Calculated properties

compound	space group	system	theory	result	experimental value
Al1 Ni1 Th1	P-62m	-	r2SCAN meta-GGA	formation enthalpy -0.60 eV/atom	-
Al2 Ge1 O5	I4₁/amd	(001) slab	r2SCAN meta-GGA	γ_surf 1.31 J m-2	-
As1 Cu8	I4/mmm	(301) slab	r2SCAN meta-GGA	γ_surf 1.23 J m-2	-
Bi2 In5 Te1	I4/mcm	(310) slab	r2SCAN+rVV10	electron work function 4.35 eV	-
As1 Ga1	-	temperature: 300	Boltzmann equation in PBEsol	average phonon thermal conductivity at 300 K from Boltzmann transport with the PBEsol functional 38.03 W/m-K; smallest eigenvalue of κ_lat (PBEsol, phonon BTE, T = 300 K) 38.03 W/m-K; lattice thermal conductivity anisotropy κ_max/κ_min at 300 K (PBEsol, BTE) 1.00; average phonon linewidth-to-frequency ratio at 300 K from the Boltzmann transport equation with PBEsol 0.68 %; ratio of off-diagonal to total phonon thermal conductivity at 300 K in a PBEsol BTE calculation 0.38 %	thermal conductivity = 0.46 W/(cm K) (high resistivity)
LiMg8Au6	R-3	(12-32) surface	r2SCAN meta-GGA	γ_surf 0.90 J m-2	-
L12 ScIr₃	Pm-3m	-	r2SCAN meta-GGA	current spin polarization (I_maj − I_min)/(I_maj + I_min) 0.00 %; ħω_p (minimum over directions) 6.28 eV; largest principal value of the plasma frequency tensor 6.28 eV; resistivity–mean free path product 6.3 10⁻¹⁶ Ω m²; ρλ along the best axis 6.3 10⁻¹⁶ Ω m²; (ρλ)_max (worst axis) 6.3 10⁻¹⁶ Ω m²	-
As1 Ba1 F1 Zn1	P4/nmm	-	Boltzmann equation in the hybrid HSE06	lattice thermal conductivity anisotropy ratio κ_max/κ_min at 300 K (BTE, HSE06) 1.48; HSE06-BTE phonon thermal conductivity at 300 K, minimised over all directions 2.84 W/m-K; mean fractional phonon linewidth ⟨Γ/ω⟩ at T = 300 K from HSE06 2.4 %; HSE06-BTE ⟨κ_l⟩ at 300 K 3.74 W/m-K	-
As2 Ba1 Mo2 O12	P2₁/c	-	r2SCAN meta-GGA	K_0 56 GPa	-
Cr4 Ga1 Te8	F-43m	-	r2SCAN meta-GGA	shear modulus G 15 GPa; modulus of elasticity 41 GPa	-
RaSrMgP2	Cmc21	-	r2SCAN+rVV10	volume per atom 28.7 Å^3/atom	-
Pd8GeTe2	R-3c	no spin	r2SCAN meta-GGA	density ρ 10.81 g/cm^3; cohesive energy E_c 4.10 eV/atom; density of states at the Fermi level 0.364 per eV per atom	-